[r2SCAN] Sr2Ti2O5 (Pmmm), on the lattice of Ba2Ti2O5: mean nearest-neighbour distance = 2.153 angstrom, mean distance between the strontium site and the 10 closest atoms = 2.820 angstrom